Simulation summary

orthorhombic ordered Mg0.75Cd0.25S0.25Se0.25Te0.5 (Pmm2); LAK (remark: doubtful: it includes the strain energy of another functional's geometry); E_mix (ref. Cd4SSeTe2 and Mg4SSeTe2, both Pmm2) 3.861 meV/atom